Computed values

compound, space group, case, method, remark, result
KAcSeTe, R3m, "(11-20) surface, 4.6 Å film", SG4, doubtful: it includes the strain energy of another functional's geometry, surface energy γ 0.44 J m⁻²
Zr4NiSn, "P4/mcc, #124", -, GGA-PBEsol, -, DOS within ~0.4 eV of EF 1.179 states/eV per atom
TiTaPtAl3(010) surface, "Amm2, #38", 11.6 Å slab, PET-OMAD-S (machine-learned potential), -, surface energy γ 1.93 J m⁻²
AlB2-type niobium diboride, -, "substitutional Br impurity at the B site, 12.5% Br-doped", r²SCAN, -, DOS within ~0.4 eV of EF 0.388 states/eV per atom
fergusonite lutetium orthoniobate, "C2/c, #15", "substitutional Sn impurity at the Lu site, substituted fraction x = 1/4", r²SCAN, -, length of lattice vector a 6.958 Å; lattice constant b 10.86 Å; c 5.031 Å; mean dopant–neighbour distance over the 8 closest atoms 2.319 Å; volumetric strain based on volume per atom -0.078 %
ZnAlPS, R3m, "(11-20) surface, 17.2 Å film", HSE06, -, calculated direct band gap 2.963 eV
Ba3Lu2O6, I4/mmm, "(101) surface, 12.6 Å film", r2SCAN+rVV10, -, calculated Eg 2.99 eV
FeAlGe, P4/nmm, "(001) surface, 10.9 Å film", r²SCAN, -, surface energy γ 1.49 J m⁻²
CsB3H3, Fm-3m, "neutral H vacancy, 28-atom cell, from the pure elements", r2SCAN+D3(BJ), doubtful: it includes the strain energy of another functional's geometry, formation energy E_f 2.23 eV
Al2Ge2O7(010) surface, "P21/c, #14", 4.8 Å slab, MACE-MPA-0 (machine-learned potential), -, surface energy γ 0.62 J m⁻²
ordered GaP0.5Sb0.5, "P1, #1", "neutral Ga self-interstitial, 24-atom simulation cell, with respect to the elemental phases", BLYP, doubtful: it includes the strain energy of another functional's geometry, formation energy E_f 2.80 eV
Ni9Pb2Ge, "P-3m1, #164", -, r²SCAN, -, mixing enthalpy with respect to Pm-3m Ni3Ge and Pm-3m Ni3Pb 26.49 meV atom⁻¹
ScBiSb2Te6, "R3m, #160", "substitutional Hf impurity at the Bi site, substituted fraction x = 1/4", EV93, -, net magnetic moment of the simulation cell (spin only) 0.988 μB; maximum spin magnetic moment on a single atom 0.322 μB
MgPd6Zn5(010) surface, "Cmmm, #65", 6.1 Å slab, r2SCAN+D3(BJ), -, calculated Eg 0.00 eV
BaSrAu2Sn, "C2, #5", -, LDA, -, DOS within ~0.4 eV of EF 0.413 states/eV per atom
Ba4SbTe2Cl, I4/mmm, "Br substituting for Cl, 1 in 5", HSE06, -, calculated largest gap near EF 1.251 eV; calculated HOMO-LUMO energy gap ΔEHL 1.251 eV
WZn6, "Fm-3m, #225", "neutral antisite Zn on the W sublattice, Zn-rich limit, 28-atom supercell", SCAN+rVV10, doubtful: it includes the strain energy of another functional's geometry, formation energy E_f 1.55 eV
Li12Cu3Se2Br13, P1, close pair, HSE06, -, calculated HOMO-LUMO energy gap ΔEHL 1.934 eV
Sc4RhPd3(110) surface, "P4/mmm, #123", 9.1 Å slab, HSE06, -, calculated Eg 0.00 eV
silicon monotelluride, "Cmc21, #36", -, r2SCAN+D3(BJ), -, K0 28 GPa
La3Fe2B2N3, "I4/mmm, #139", -, GGA-PBEsol, -, magnetic moment 0.23 μB/atom
IrGe2, "Fm-3m, #225", "substitutional Sb impurity at the Ge site, substituted fraction x = 1/16", PET-MAD-S 1.6 (machine-learned potential), -, substitution energy E_sub 0.31 eV
Rb2AsP2, "Fmmm, #69", "neutral As vacancy defect, 30-atom simulation cell, with respect to the elemental phases", r2SCAN+D4, -, formation energy E_f 1.73 eV
Al5P4As, Cm, "(010) surface, 3.9 Å film", r²SCAN, -, IP 6.22 eV